Calculated properties

Task: estimate the rev-vdW-DF2//r²SCAN+rVV10 result for the etch step (*O)SiF3 + HF(g) + iPrOH(g) → *OH + CH3(CH(CH3)(OH))(g) + SiF4(g) (HF breaking the last Si-O back bond, with iPrOH as the proton's relay; once the site has reacted with 2 HF) on a-SiO2 surface with OH coverage of 4.1 nm⁻² (initial d(Si-F) = 1.56, 1.57, 1.57 Å and d(Si-O) = 1.60 Å at the reacting Si, 1.60 Å bond broken, cell area 1.45 nm²) (remark: r2SCAN+rVV10 missed its lab check on barriers; one patch of a glass that a learned potential made; one site of one small amorphous model; the products lie above the transition state; the saddle covers only part of the step; the surface is metastable, as it has a lower form).
Answer: ΔE‡ relative to the adsorbed reactants 0.30 eV, ΔE‡ measured from the separated reactants -1.02 eV and maximum energy increase from any state to any later state along the reaction path, counting desorption 1.08 eV